Simulation summary

[PET-OMat-S (machine-learned potential)] GaAlNP in P3m1: compression modulus = 110 GPa
[DFT-PBEsol] Nb2WMo in Cmmm: compression modulus = 242 GPa